Simulation summary

Al2Cr3HfC2 (P3m1)
functional: PET-OMat-S (machine-learned potential)
V/N: 13 A^3/atom

ZnAgGd2 (P4/mmm), (001) biaxial strain, ε = -2%
functional: SevenNet-0 (machine-learned potential)
V/N: 24 A^3/atom

CdHgSSe (Ima2), +1% biaxial strain in the (001) plane
functional: Stillinger-Weber (force field)
V/N: 27 A^3/atom

Sn2Ge3Se2Te3 (Imm2), +1.5% uniaxial strain along [001]
functional: HSE06
V/N: 28 A^3/atom

CdRh3La2 (R-3m)
functional: vdW-DF3-opt1
V/N: 20 A^3/atom

B2PSb (I-42d)
functional: PBEsol
V/N: 14 A^3/atom

Pd2Cr (Fmmm)
functional: SevenNet-0 (machine-learned potential)
V/N: 14 A^3/atom

InCu3S6 (Cmmm)
functional: PBEsol
V/N: 18 A^3/atom

CuCo6Ti5 (Immm)
functional: r2SCAN
V/N: 12 A^3/atom

Al4PdCo2 (Imm2)
functional: HSE06
V/N: 13 A^3/atom

GeC2As4 (Pn-3m)
functional: PBEsol
V/N: 74 A^3/atom

HfPd2In (P4/mmm), +0.8% biaxial strain in the (001) plane
functional: HSEsol+SOC
V/N: 18 A^3/atom

ordered Mg0.125Zn0.875O (P3m1)
functional: r2SCAN
V/N: 12 A^3/atom

TiAg2Al (Fm-3m)
functional: PBEsol
V/N: 16 A^3/atom

Pd2CoMo (P4/mmm)
functional: MACE-MPA-0 (machine-learned potential)
V/N: 14 A^3/atom

Co4Fe3Ni (P-4m2), at 12 GPa
functional: MEAM (force field)
V/N: 11 A^3/atom

Li8Zn (I4/mmm)
functional: PET-OMat-S (machine-learned potential)
V/N: 18 A^3/atom

ordered Rb0.5Li1.5S (C2/m), (100) biaxial strain, ε = +0.75%
functional: LDA
V/N: 19 A^3/atom

RbBrCl2 (R-3m)
functional: HSE06
V/N: 32 A^3/atom

Ni2V2Se3S3 (Pm)
functional: r2SCAN
V/N: 17 A^3/atom

NbTaLa2O8 (P2)
functional: PBEsol
V/N: 14 A^3/atom

Nb3Ir3Ge2Si (P-62m)
functional: PET-OMat-S (machine-learned potential)
V/N: 16 A^3/atom

Ir3Co4Ti (I4/mmm), pressure: 9 GPa
functional: r2SCAN
remark: doubtful: it relaxed to a cell whose proportions differ from the given one's by over 8%
V/N: 13 A^3/atom

CsRbPtH4 (I-4m2), +2% uniaxial strain along [100]
functional: r²SCAN+rVV10
V/N: 22 A^3/atom